First-principles data

## α-PbO2-type TiO2 with 1 Ga for Ti and 1 P for Ti in 8 formula units, lowest arrangement found, stress-free, space group P1
HSE06 on r2SCAN+rVV10 geometries results
remark: not checked against measurements; the α-PbO2-type cell is partly reconstructed; the α-PbO2-type cell's phonons weren't tested
calculated band gap: 4.15 eV

## monoclinic (P21/c) Hf0.5Zr0.5O2 with Ga on 6.25% of the cation sites and F on 3.12% of the anion sites, stress-free, one quasi-random Hf15Zr15Ga2O62F2 cell
hybrid DFT (HSE06) results
remark: not checked against measurements
calculated band gap (counting any defect levels): 5.44 eV

## SrTiO₃/CaTiO₃ superlattice (perovskite structure, (111) orientation), space group P21, fully relaxed cell, 1/3 cation-plane repeat
HSE06 on r2SCAN+rVV10 geometries results
remark: not checked against measurements
calculated band gap: 3.91 eV

## polar orthorhombic HfO₂ containing Sn on 3.12% of cation sites and uncompensated V_O on 1.56% of O sites, relaxed lattice parameters and positions (zero stress), one Hf₃₁SnO₆₃ SQS, no configurational averaging
hybrid DFT (HSE06) results
remark: not checked against measurements
calculated band gap (counting any defect levels): 3.84 eV

## wurtzite AlN alloyed with Y at 33.3% of the cation sites, (0001) film, -1% epitaxial strain, one Al₃₂Y₁₆N₄₈ SQS supercell
r2SCAN+rVV10 results
remark: the same calculation in HSE06 missed its lab check
calculated band gap (counting any defect levels): 3.22 eV

## Ca-Hf co-doped wurtzite GaN with 12.5% Ca and 12.5% Hf on the cation sites, zero stress, one Ga₃₆Ca₆Hf₆N₄₈ SQS supercell, best unconstrained minimum-energy path found for switching 48 f.u.
HSE06 on r2SCAN+rVV10 geometries results
calculated band gap (at the transition state): 2.42 eV

## monoclinic (P21/c) HfO2, clamped to the polar phase's (011) plane at -1% biaxial strain, in its own lowest orientation
DFT-PBEsol results
remark: not checked against measurements
calculated band gap: 4.23 eV

## nonpolar layered hexagonal AlN with its layers kept flat and 41.7% of its cation sites taken by Sc in unbroken chains along c, fully relaxed Al₂₈Sc₂₀N₄₈ supercell
HSE06 on r2SCAN+rVV10 geometries results
remark: this method missed its lab check
calculated band gap (counting any defect levels): 2.30 eV

## lanthanum and titanium co-doped monoclinic HfO₂ (P21/c) on 12.5% and 6.25% of cation sites respectively, with 3.12% of O sites vacant for charge compensation, relaxed lattice parameters and positions (zero stress), one Hf₂₆La₄Ti₂O₆₂ SQS, no configurational averaging
hybrid DFT (HSE06) results
remark: not checked against measurements
calculated band gap (counting any defect levels): 4.66 eV

## wurtzite Al0.75Sc0.25N with Y on 16.7% of the cation sites, (0001) film at -1% biaxial strain, one quasi-random Al28Sc12Y8N48 cell
HSE06 on r2SCAN+rVV10 geometries results
remark: this method missed its lab check
calculated band gap (counting any defect levels): 4.22 eV

## Ga-Lu co-doped wurtzite AlN with 12.5% Ga and 12.5% Lu on the cation sites, relaxed lattice parameters and positions (zero stress), one Al₃₆Ga₆Lu₆N₄₈ SQS, no configurational averaging
r2SCAN+rVV10 results
remark: the same calculation in HSE06 missed its lab check
calculated band gap (counting any defect levels): 3.90 eV

## t-ZrO₂:Pb (P42/nmc) with 6.25% Pb on the cation sublattice and 3.12% charge-compensating V_O on the O sublattice, relaxed lattice parameters and positions (zero stress), one Zr₃₀Pb₂O₆₂ SQS, no configurational averaging
HSE06 on r2SCAN+rVV10 geometries results
remark: not checked against measurements
calculated band gap (counting any defect levels): 4.73 eV

## B-La co-doped wurtzite AlN with 8.33% B and 8.33% La on the cation sites, relaxed lattice parameters and positions (zero stress), one Al₄₀B₄La₄N₄₈ SQS, no configurational averaging
r2SCAN+rVV10 results
remark: the same calculation in HSE06 missed its lab check
calculated band gap (counting any defect levels): 2.93 eV

## polar o-Hf₀.₅Zr₀.₅O₂ with 6.25% of the cations replaced by Ti, (111) epitaxial film, biaxial strain of -3%, alloy modelled by one Hf₁₅Zr₁₅Ti₂O₆₄ SQS, spatially uniform switching via a tetragonal structure
HSE06 on r2SCAN+rVV10 geometries results
calculated band gap (at the transition state): 4.60 eV

## Sr₃Ti₂O₇ in the Ruddlesden-Popper structure with 2 substitutional Zr on the Ti sublattice per 2-formula-unit cell, lowest-energy arrangement identified, zero stress, space group P21/m
DD-PBE0 on r2SCAN+rVV10 geometries results
remark: not checked against measurements; its symmetry isn't settled
calculated band gap: 4.56 eV

## SrSnO₃ with the perovskite structure, coherent (111) layer, biaxial misfit strain u_m = 0%, Pnma phase
HSE06 on r2SCAN+rVV10 geometries results
remark: not checked against measurements
calculated band gap: 3.63 eV

## polar orthorhombic (Pca21) ZrO2 with Y on 6.25% of the cation sites and compensating vacancies on 1.56% of the O sites, (111) film at -1% biaxial strain, one quasi-random Zr30Y2O63 cell, lowest unconstrained path found for polarization reversal in 32 formula units
HSE06 on r2SCAN+rVV10 geometries results
calculated band gap (at the transition state): 5.23 eV

## perovskite BaTiO3, (001) film at +3% biaxial strain, space group Amm2
DD-PBE0 on r2SCAN+rVV10 geometries results
remark: not checked against measurements
calculated band gap: 4.07 eV

## α-PbO2-type TiO2 with 2 Sn for Ti in 8 formula units, one quasi-random cell, stress-free, space group Pc
HSE06 on r2SCAN+rVV10 geometries results
remark: not checked against measurements; the α-PbO2-type cell's phonons weren't tested
calculated band gap: 4.31 eV

## Gd,Ga-codoped polar orthorhombic (Pca2_1) ZrO₂ with Gd on 3.12% and Ga on 3.12% of the cation sites and compensating vacancies on 1.56% of the O sites, zero stress, one Zr₃₀GdGaO₆₃ SQS supercell, best unconstrained minimum-energy path found for switching 32 f.u.
HSE06 on r2SCAN+rVV10 geometries results
remark: 4f levels left out
calculated band gap (at the transition state): 5.33 eV

## P21/c HfO₂ with 6.25% of the cations replaced by Ti, coherent with the (001) plane of the polar phase at -3% biaxial strain, in its own most stable orientation, one SQS supercell (Hf₃₀Ti₂O₆₄)
HSE06 on r2SCAN+rVV10 geometries results
remark: not checked against measurements
calculated band gap (counting any defect levels): 4.80 eV

## MoS₂/WS₂/WS₂ trilayer with AbA CaC AbA stacking (bottom to top), site order bottom to top, uppercase = anion, coherently strained layers
r2SCAN+rVV10 results
remark: not checked against measurements
calculated band gap: 1.09 eV

## wurtzite AlN with Ca on 8.33% of the cation sites and Hf on 8.33% of the cation sites, stress-free, one quasi-random Al40Ca4Hf4N48 cell
DFT (r2SCAN) results
remark: the same calculation in HSE06 missed its lab check
calculated band gap (counting any defect levels): 2.91 eV

## Ce-doped antipolar orthorhombic Pbca ZrO₂ with 6.25% of the cation sites occupied by Ce, coherent with the (001) plane of the polar phase at -3% biaxial strain, in its own most stable orientation, one SQS supercell (Zr₃₀Ce₂O₆₄)
DFT-PBEsol results
remark: not checked against measurements
calculated band gap (counting any defect levels): 2.32 eV